Calculated properties

* Al2 Au2 Cu3, (001)-oriented film, around 13 Å in thickness, indices relative to the ordered structure's axes: DFT (r2SCAN) work function φ 4.3 eV
* orthorhombic Sr1 Zn3 (100) (space group Pmmn, No. 59), 10.7-Å-thick slab: r²SCAN+SOC work function φ 3.5 eV
* SrCo2GeP (space group I4mm), (100) surface, 7.5 Å film: hybrid DFT (HSE06) work function φ 4.0 eV
* rhombohedral Hf2 N4 Nb1 Zr1 (11$\bar{2}$0) (space group R$\bar{3}$m, No. 166), 7.9-Å-thick slab: DFT (LDA) work function φ 3.3 eV
* tetragonal Fe2 Ni1 Pt1 (100) (space group I$\bar{4}$m2, No. 119), 3.7-Å-thick slab: hybrid DFT (HSE06) (remark: doubtful) work function φ 4.1 eV
* hexagonal Ag1 Pd1 (11$\bar{2}$0) (space group P$\bar{6}$m2, No. 187), 5.6-Å-thick slab: hybrid DFT (HSE06) work function φ 4.6 eV
* monoclinic Ni1 Si2 V2 (001) (space group C2/m, No. 12), 15.2-Å-thick slab: DFT-PBEsol work function φ 4.3 eV
* orthorhombic Ag1 Sr2 Zn1 (010) (space group Amm2, No. 38), 6.8-Å-thick slab: optB88-vdW work function φ 2.0 eV
* hexagonal Ge1 Os1 Sc1 (10$\bar{1}$0) (space group P$\bar{6}$2m, No. 189), 12.0-Å-thick slab: hybrid DFT (HSE06) (remark: doubtful) work function φ 4.2 eV
* MgIn3Sn2 (space group Cmmm), (010) surface, 14.3 Å film: HISS work function φ 4.3 eV
* tetragonal Co1 Cu8 (101) (space group I4/mmm, No. 139), 9.7-Å-thick slab: DFT (r2SCAN) work function φ 4.5 eV
* tetragonal Rh1 Sn2 Sr1 Zn1 (100) (space group P4/nmm, No. 129), 9.1-Å-thick slab: WC work function φ 3.8 eV